Computed values

crystal	symmetry	case	method	remark	result
SnSi₇	P-4m2, No. 115	-1.2% biaxial strain in the (001) plane	r2SCAN meta-GGA	-	lowest zone-centre optic mode frequency (negative when imaginary) 80.23 cm⁻¹; lattice thermal conductivity at 300 K, averaged over x, y and z 47.58 W m-1 K-1; lattice thermal conductivity perpendicular to the c axis at 300 K 56.64 W m-1 K-1; lattice thermal conductivity parallel to c (300 K) 29.46 W m-1 K-1; directionally averaged lattice thermal conductivity at 300 K without isotope scattering 51.84 W m-1 K-1
HfMoSi	P-62m, No. 189	-	AM05	-	computed Eg 0.00 eV
Pb₄HgTeSe₄	I4/m, No. 87	-	GGA-PBEsol	-	lowest zone-centre optic mode frequency (negative when imaginary) 19.64 cm⁻¹
CrNi₂	Cmcm, No. 63	on the lattice of WNi2	SevenNet-0 (machine-learned potential)	without LO-TO splitting	highest-frequency Γ mode without LO–TO splitting 210 cm⁻¹
InGa2AlAs4	Pmm2	+2.4% biaxial strain in the (100) plane, other dimensions held	SOGGA	-	total energy per atom referenced to zero strain 13.07 meV atom⁻¹; ⟨σ∥⟩ (tension positive) 3.573 GPa
MgScZr₂	Pmm2, No. 25	-	r2SCAN meta-GGA	-	density of states within about 0.2 eV of the Fermi energy 0.899 states/eV per atom; Fermi velocity averaged over the Fermi surface 2.474 10⁵ m/s; intraband plasma frequency ωp (isotropic average) 2.650 eV; (ρλ)_avg over directions 22.40 10⁻¹⁶ Ω m²
Pb₂SnSTe₂	P3m1, No. 156	at 3 GPa	HISS	-	computed Eg 0.58 eV
Sn₃PbSi₂	Imm2, No. 44	+1.2% biaxial strain in the (100) plane	HSE06 hybrid DFT	-	density of states within about 0.2 eV of the Fermi energy 0.033 states/eV per atom; total energy per atom referenced to zero strain 3.016 meV atom⁻¹; ⟨σ∥⟩ (tension positive) 1.222 GPa
η-AuSn₄	Ccce, No. 68	+1.6% biaxial strain in the (010) plane, other dimensions held	HISS+SOC	-	density of states within about 0.2 eV of the Fermi energy 0.386 states/eV per atom; total energy per atom referenced to zero strain 5.188 meV atom⁻¹; ⟨σ∥⟩ (tension positive) 2.030 GPa
CdSbP	C2, No. 5	-	r2SCAN meta-GGA	-	length of lattice vector a 4.776 Å; b-axis length 11.59 Å; lattice constant c 6.255 Å; theoretical density 5.461 g cm⁻³; average nearest-neighbor distance ⟨dNN⟩ 2.470 Å; β angle of the conventional unit cell 111.4 °
Nb₃Ru₂Mo	Amm2, No. 38	-	GGA-PBEsol	without LO-TO splitting	highest-frequency Γ mode without LO–TO splitting 264 cm⁻¹
NaAgO₂	C2/c, No. 15	-	r²SCANh	-	computed Eg 2.30 eV